First-principles data

compound  symmetry  system  functional  remark  result
neodymium phosphide NdP$_5$  P2$_1$/m  (001) facet, 10.4-Å-thick slab  PBEsol  doubtful: the result may owe much to the strain of another method's geometry  N(E) within ~0.2 eV of E$_F$ 0.713 states/eV per atom
Sr-Ni-Sn compound SrNi$_4$Sn$_2$  -  (101) slab, thickness ≈ 8 Å, Pt substituted for the outermost Ni  HSE06  -  N(E) within ~0.2 eV of E$_F$ 0.419 states/eV per atom
Ti-Co-Al compound Ti$_5$Co$_4$Al  P4/mmm  (110) facet, 8.1-Å-thick slab  PBEsol  -  N(E) within ~0.2 eV of E$_F$ 0.872 states/eV per atom; largest local spin magnetic moment μ$_{spin}$ 0.000 Bohr magnetons
Gd-Cu-Cd compound GdCuCd  P$\bar{6}$2m  (10$\bar{1}$0) facet, 12.8-Å-thick slab  r2SCAN  -  N(E) within ~0.2 eV of E$_F$ 0.774 states/eV per atom; spin polarisation near the Fermi level 30.14 %; largest local spin magnetic moment μ$_{spin}$ 7.456 Bohr magnetons
Ti-Pt-Zn compound Ti$_2$Pt$_3$Zn  C2/m  (100) facet, 8.2-Å-thick slab  WC  -  N(E) within ~0.2 eV of E$_F$ 0.688 states/eV per atom; spin polarisation near the Fermi level 19.50 %; largest local spin magnetic moment μ$_{spin}$ 0.379 Bohr magnetons
Mn-Fe-Co compound MnFe$_3$Co  Imm2  (110) facet, 7.9-Å-thick slab  HSE06  -  N(E) within ~0.2 eV of E$_F$ 0.349 states/eV per atom; spin polarisation near the Fermi level -37.41 %; largest local spin magnetic moment μ$_{spin}$ 3.740 Bohr magnetons
Ca3Ag2  P4/mbm  -  LDA  -  N(E) within ~0.2 eV of E$_F$ 0.753 states/eV per atom
zirconium copper silicide Zr$_2$CuSi$_4$  Cmcm  (001) facet, 7.3-Å-thick slab  r2SCAN  -  N(E) within ~0.2 eV of E$_F$ 0.399 states/eV per atom
Y-Ru-Ni compound Y$_2$RuNi  Fm$\bar{3}$m  -  vdW-DF3-opt2  -  N(E) within ~0.2 eV of E$_F$ 0.572 states/eV per atom; average Fermi velocity 3.952 10⁵ m/s
Pd-Ag compound PdAg$_2$  I4/mmm  -  HSE06  -  N(E) within ~0.2 eV of E$_F$ 0.278 states/eV per atom; average Fermi velocity 10.39 10⁵ m/s
Ca-Ir-Sn compound Ca$_3$IrSn$_3$  C2/m  (001) facet, 14.3-Å-thick slab  r2SCAN  -  N(E) within ~0.2 eV of E$_F$ 0.595 states/eV per atom
tetragonal triuranium silicide (101)  -  9.7-Å-thick slab  r2SCAN+SOC  -  N(E) within ~0.2 eV of E$_F$ 2.362 states/eV per atom